Simulation summary

With r2SCAN, we obtain for the interface between CaMg$_{2}$ and GaN(10$\bar{1}$0) an interfacial energy per unit area (γ$_{int}$) of -0.16 J/m2. With r2SCAN, we obtain for Ga$_{3}$Al/a-HfO$_{2}$ (remark: a learned potential made the glass; this method failed a lab check: effective work function on HfO₂) an effective work function of 3.694 eV. With HSE06 + SOC, we obtain for the AlN/Al$_{x}$Ga$_{1-x}$N (x = 0.5) heterojunction (substrate: Al$_{0.5}$Ga$_{0.5}$N(10$\bar{1}$0)) a conduction-band edge of the second layer above that of the first layer of -0.678 eV, a theoretical band gap E$_{g}$ of the first layer of 5.472 eV and a theoretical band gap E$_{g}$ of the second layer of 4.316 eV. With r2SCAN+rVV10, we obtain for AlP(111)A grown on Mg$_{2}$Ge(111) a work of separation W$_{sep}$ of 1.32 J/m2, a minimum interfacial distance of 2.59 angstrom and an interface dipole potential of 1.00 eV. With r2SCAN+rVV10, we obtain for SrCu$_{2}$O$_{2}$(100) grown on SnNb$_{2}$O$_{6}$(100) a work of separation W$_{sep}$ of 0.87 J/m2, a minimum interfacial distance of 1.89 angstrom and an interface dipole potential of -0.07 eV. Calculations on Ni$_{3}$Sn$_{4}$(001) grown on CdZnTe$_{2}$(001) [zincblende (100)] with r2SCAN+rVV10 yield a minimum interfacial distance of 2.40 angstrom and an interface dipole potential of -0.08 eV. With r2SCAN+rVV10, we obtain for In(101) grown on trigonal La$_{2}$O$_{3}$(0001) (remark: this method failed a lab check: work of separation) a work of separation W$_{sep}$ of 0.55 J/m2. With r2SCAN+rVV10, we obtain for F-43m HfPdSn(110) on P-4m2 CdZnTe2(100) [zincblende (110)] a work of separation W$_{sep}$ of 1.90 J/m2, a minimum interfacial distance of 2.62 angstrom and an interface dipole potential of 0.27 eV. With r2SCAN+rVV10 with HSE06 band edges, we obtain for NaInS$_{2}$(10$\bar{1}$4)/ilmenite-type CaSnO$_{3}$(10$\bar{1}$4) a valence-band edge of the film above that of the substrate of 1.78 eV and a conduction-band edge of the film above that of the substrate of -0.22 eV. Calculations on Pb(001) on Pt2Si(101) (ThH2 structure) with r2SCAN+rVV10 yield a work of separation W$_{sep}$ of 1.72 J/m2, a work of adhesion (limited to the metal's work of cohesion) of 0.93 J/m2, a Young's contact angle of 0 ° and a film–substrate separation of 2.06 angstrom. Calculations on PdCoO$_{2}$(0001) grown on Ca$_{3}$BN$_{3}$(110) with r2SCAN+rVV10 (remark: this method failed a lab check: work of separation) yield a work of separation W$_{sep}$ of 2.48 J/m2. Calculations on R32 Ni3S2(01-12) on Pca21 HfO2(110) with r2SCAN+rVV10 with HSE06 band edges (remark: this method failed a lab check: a barrier's change between two metals on one substrate) yield a Φ$_{Bn}$ of 2.47 eV and a Φ$_{Bp}$ of 3.57 eV. With r2SCAN with HSE06 band edges, we obtain for the interface between Zr$_{5}$Pb$_{3}$ and 6H-SiC(000$\bar{1}$) (remark: this method failed its lab check) a Φ$_{Bn}$ of 1.42 eV and a Φ$_{Bp}$ of 1.49 eV. With HSE06, we obtain for AlAs(110)/CuGaSe$_{2}$(110) (remark: this method missed its lab check) a conduction-band edge of the film above that of the substrate of 0.53 eV. Calculations on Sr$_{3}$As$_{4}$(110)/CrN(100) with r2SCAN+rVV10 with HSE06 band edges yield a valence-band edge of the film above that of the substrate of 0.39 eV and a conduction-band edge of the film above that of the substrate of -0.10 eV. With r2SCAN+rVV10, we obtain for a V(110)/MoO$_{2}$(010) (tugarinovite type) stack a film–substrate separation of 1.09 angstrom. With r2SCAN+rVV10, we obtain for Pmmn Ag3Sn(100) on Cmcm SrSn(010) a work of separation W$_{sep}$ of 1.10 J/m2, a minimum interfacial distance of 3.03 angstrom and a ΔΦ (film relative to the substrate) of 2.44 eV. With r2SCAN+rVV10 with HSE06 band edges, we obtain for monolayer PdSe2 on Pt(111) (remark: the sheet didn't stay whole; this method failed a lab check: a barrier's change between two contacts, against spectra) a Φ$_{Bn}$ of 1.029 eV and a Φ$_{Bp}$ of 1.216 eV. Calculations on largely disordered PtTi/a-HfO$_{2}$, interfacial oxygen 2 nm⁻² with r2SCAN (remark: a learned potential made the glass; this method failed its lab check) yield an effective work function of 4.065 eV. Calculations on NiSi(011) grown on YH$_{2}$(111) with r2SCAN+rVV10 yield a work of separation W$_{sep}$ of 2.21 J/m2, a minimum interfacial distance of 1.77 angstrom and a ΔΦ (film relative to the substrate) of 1.99 eV. With r2SCAN+rVV10 with HSE06 band edges, we obtain for a ZrSi$_{2}$(021)/MgAl$_{2}$O$_{4}$(110) stack (remark: this method failed a lab check: a barrier's change between two metals on one substrate) a Φ$_{Bn}$ of 3.25 eV and a Φ$_{Bp}$ of 4.02 eV. With r2SCAN, we obtain for phosphorus impurity on the Si site at an abrupt Si(110)/SiO$_{2}$ interface (0.8 x 10^14 cm^-2) (remark: a nearly equal site gives another shift; an idealized interface; this method failed its lab check) an E$_{seg}$ (from bulk Si) of 0.01 eV. With r2SCAN+rVV10 with HSE06 band edges, we obtain for InN(11$\bar{2}$0)/AgAlO$_{2}$(10$\bar{1}$0) a valence-band edge of the film above that of the substrate of 1.28 eV and a conduction-band edge of the film above that of the substrate of -0.91 eV. With r2SCAN+rVV10 with HSE06 band edges, we obtain for 1L-WSSe/1L-GaTe a conduction-band edge of the top layer above that of the bottom layer of 0.202 eV. Calculations on the Si/Si$_{1-x}$Ge$_{x}$ (x = 0.40625) heterojunction (substrate: Si(001)) with HSE06 + SOC yield a conduction-band edge of the second layer above that of the first layer of 0.137 eV, a valence-band edge of the first layer above that of the second layer of -0.429 eV, a theoretical band gap E$_{g}$ of the first layer of 1.123 eV and a theoretical band gap E$_{g}$ of the second layer of 0.831 eV. With r2SCAN with HSE06 band edges, we obtain for the interface between Ti$_{2}$Cu$_{3}$ and InAlP$_{2}$(001) (remark: this method failed its lab check) a Φ$_{Bn}$ of 0.90 eV and a Φ$_{Bp}$ of 1.33 eV. Calculations on RuIn$_{3}$(101) grown on Ca$_{3}$BiN(110) with r2SCAN+rVV10 yield a work of separation W$_{sep}$ of 1.53 J/m2, a minimum interfacial distance of 2.23 angstrom and an interface dipole potential of 2.57 eV. With r2SCAN+rVV10 with HSE06 band edges, we obtain for Mg$_{2}$Ge(110)/InF$_{3}$(01$\bar{1}$2) a valence-band edge of the film above that of the substrate of 6.18 eV and a conduction-band edge of the film above that of the substrate of 0.16 eV. Calculations on Amm2 BaTiO3(100) on Pnma SrSnO3(010) with r2SCAN+rVV10 yield a work of separation W$_{sep}$ of 2.97 J/m2, a minimum interfacial distance of 1.92 angstrom and an interface dipole potential of 2.55 eV. With r2SCAN+rVV10, we obtain for HfGe$_{2}$(010) grown on InGaSb$_{2}$(100) [zincblende (110)] a minimum interfacial distance of 2.71 angstrom and an interface dipole potential of -0.73 eV. Calculations on ZrC(100) grown on MgGeP$_{2}$(110) with r2SCAN+rVV10 (remark: this method failed a lab check: work of separation) yield a work of separation W$_{sep}$ of 1.38 J/m2. Calculations on the interface between Ti and CdZnTe$_{2}$(001) with r2SCAN yield an interfacial energy per unit area (γ$_{int}$) of 0.14 J/m2.